[PBEsol] Lu2ScAlO6 in R3: mean electron effective mass = 0.63 m_e